{"compound": "RuSrGe3 (100)", "space_group": "I4mm, no. 107", "system": "11.1 Å thick", "method": "r²SCAN", "surface energy per unit area [J m⁻²]": 0.94}
{"compound": "Ti3MoAl2", "space_group": "P-3m1", "system": "(10-10) surface, 15.4 Å film", "method": "HSE06", "remark": "doubtful: it includes the strain energy of another functional's geometry", "surface energy per unit area [J m⁻²]": 2.52}
{"compound": "ordered Sr0.5Ca0.5O2 (010)", "space_group": "C2/m, no. 12", "system": "4.7 Å thick", "method": "HISS", "remark": "doubtful: it includes the strain energy of another functional's geometry", "surface energy per unit area [J m⁻²]": 0.66}
{"compound": "BiTlRbCs (010)", "space_group": "Imm2, no. 44", "system": "15.7 Å thick", "method": "PBEsol", "surface energy per unit area [J m⁻²]": 0.22}
{"compound": "CdNa4As2 (11-20)", "space_group": "R-3m, no. 166", "system": "5.1 Å thick", "method": "HISS", "remark": "doubtful: it includes the strain energy of another functional's geometry", "surface energy per unit area [J m⁻²]": 0.32}
{"compound": "Ba8Au2P", "space_group": "C2/m", "system": "(110) surface, 15.9 Å film", "method": "r²SCAN", "surface energy per unit area [J m⁻²]": 0.39}
{"compound": "C49 ZrSi2 (100)", "system": "7.3 Å thick", "method": "r²SCAN", "surface energy per unit area [J m⁻²]": 2.01}
{"compound": "Cd2Cu9Ca (100)", "space_group": "P4/mbm, no. 127", "system": "8.3 Å thick", "method": "PBEsol", "surface energy per unit area [J m⁻²]": 1.50}
{"compound": "V4MnAl", "space_group": "P4/mmm", "system": "(110) surface, 6.3 Å film", "method": "r2SCAN+rVV10", "remark": "doubtful", "surface energy per unit area [J m⁻²]": 2.37}
{"compound": "NiPt2Co (110)", "space_group": "Pmm2, no. 25", "system": "8.6 Å thick", "method": "LDA", "remark": "doubtful: it includes the strain energy of another functional's geometry", "surface energy per unit area [J m⁻²]": 2.52}
{"compound": "NiIr4Ru4 (001)", "space_group": "I4/mmm, no. 139", "system": "7.5 Å thick", "method": "optB88-vdW", "remark": "doubtful: it includes the strain energy of another functional's geometry", "surface energy per unit area [J m⁻²]": 3.23}
{"compound": "La2RuZn4", "space_group": "P4/nmm", "system": "(100) surface, 10.6 Å film", "method": "PBEsol", "surface energy per unit area [J m⁻²]": 1.14}